Ba<sub>2</sub>Ta<sub>2</sub>O<sub>7</sub> (space group No. 12) by DFT-LDA (remark: doubtful) => direction-averaged hole mass m<sub>h</sub> (harmonic mean) 2.527 m_0
Pb2FeTaO6 (space group I4/m) by LDA+U+SOC (remark: not the ground state; doubtful) => direction-averaged hole mass m<sub>h</sub> (harmonic mean) 0.611 m_0
MgAlGaS2Se2 (space group P1) by mBJ => direction-averaged hole mass m<sub>h</sub> (harmonic mean) 1.853 m_0
Cs3ClBr2 (space group P-3m1) by vdW-DF3-opt2 (remark: doubtful) => direction-averaged hole mass m<sub>h</sub> (harmonic mean) 2.132 m_0
Ag2AlF5 (space group Immm) by SOGGA => direction-averaged hole mass m<sub>h</sub> (harmonic mean) 5.332 m_0
Tl<sub>2</sub>HSBr (space group No. 11) by r2SCAN meta-GGA => direction-averaged hole mass m<sub>h</sub> (harmonic mean) 0.827 m_0
CdCl2-type magnesium dichloride, atomically thin sheet, 2-layer-thick film by rSCAN => direction-averaged hole mass m<sub>h</sub> (harmonic mean) 6.405 m_0
BaCaPb<sub>2</sub>Sn<sub>4</sub>O<sub>12</sub> (space group No. 123) by DFT (PBEsol) (remark: doubtful) => direction-averaged hole mass m<sub>h</sub> (harmonic mean) 1.333 m_0
1T-calcium iodide by rVV10 => direction-averaged hole mass m<sub>h</sub> (harmonic mean) 0.614 m_0
Ba<sub>5</sub>Ta<sub>2</sub>Nb<sub>2</sub>O<sub>15</sub> (space group No. 156) by r2SCAN meta-GGA => direction-averaged hole mass m<sub>h</sub> (harmonic mean) 1.521 m_0, mixing enthalpy with respect to P-3m1 Ba<sub>5</sub>Ta<sub>4</sub>O<sub>15</sub> and P-3m1 Ba<sub>5</sub>Nb<sub>4</sub>O<sub>15</sub> 0.125 meV per atom
MgBeSn<sub>2</sub>As<sub>4</sub> (space group No. 82) by r2SCAN meta-GGA => direction-averaged hole mass m<sub>h</sub> (harmonic mean) 0.177 m_0, isotropic shear modulus μ (Hill approximation) 33.39 GPa, VRH Young's modulus 84.61 GPa, C<sub>11</sub> 87.82 GPa, C<sub>12</sub> 45.99 GPa, C<sub>13</sub> 45.13 GPa
Mg<sub>2</sub>PbS<sub>3</sub> (space group No. 164) by PBEsol+D3(BJ) => direction-averaged hole mass m<sub>h</sub> (harmonic mean) 0.393 m_0
CdHg<sub>2</sub>Zn<sub>2</sub>S<sub>5</sub> (space group No. 160) by DFT (PBEsol) (remark: doubtful: the gap is so narrow that the bands may be inverted) => direction-averaged hole mass m<sub>h</sub> (harmonic mean) 0.157 m_0
Mo4TeS7 (space group R3m) by SG4 => direction-averaged hole mass m<sub>h</sub> (harmonic mean) 0.920 m_0
MgZnHg2SeTe3 (space group Pmm2) by HSE06 hybrid DFT => direction-averaged hole mass m<sub>h</sub> (harmonic mean) 0.193 m_0
CsRbAg<sub>6</sub>Te<sub>2</sub>S<sub>2</sub> (space group No. 8) by mBEEF => direction-averaged hole mass m<sub>h</sub> (harmonic mean) 0.707 m_0
Hf3S5Te (space group P31m) by rVV10 => direction-averaged hole mass m<sub>h</sub> (harmonic mean) 0.608 m_0, isotropic shear modulus μ (Hill approximation) 21.67 GPa, VRH Young's modulus 53.37 GPa, C<sub>11</sub> 119.2 GPa, C<sub>12</sub> 23.28 GPa
Bi<sub>2</sub>OS<sub>2</sub> (space group No. 12), atomically thin sheet, 2-layer-thick film by r2SCAN+D3(BJ) => direction-averaged hole mass m<sub>h</sub> (harmonic mean) 1.087 m_0
ScTeI (space group No. 59), atomically thin sheet, 1-layer-thick film by r2SCAN+D3(BJ) => direction-averaged hole mass m<sub>h</sub> (harmonic mean) 0.261 m_0
monoclinic Bi2SSeTe (space group C2/m) by r2SCAN+D3(BJ) => direction-averaged hole mass m<sub>h</sub> (harmonic mean) 0.187 m_0
CsTl3K4S4 (space group Pm) by TASK => direction-averaged hole mass m<sub>h</sub> (harmonic mean) 2.816 m_0, optical transition energy (median) 6.079 eV
LaPbSbO<sub>6</sub> (space group No. 149) by HLE16 (remark: doubtful) => direction-averaged hole mass m<sub>h</sub> (harmonic mean) 3.970 m_0
Mg<sub>2</sub>Cd<sub>4</sub>Se<sub>2</sub>S<sub>3</sub>Te (space group No. 8) by DFT (PBEsol) => direction-averaged hole mass m<sub>h</sub> (harmonic mean) 0.374 m_0, mixing enthalpy with respect to Cm Mg<sub>2</sub>Cd<sub>4</sub>Se<sub>5</sub>Te and Cm Mg<sub>2</sub>Cd<sub>4</sub>S<sub>5</sub>Te -2.427 meV per atom
CrBO<sub>4</sub> (space group No. 82) by PBEsol+U => direction-averaged hole mass m<sub>h</sub> (harmonic mean) 2.403 m_0, largest atomic spin magnetic moment 1.198 μ_B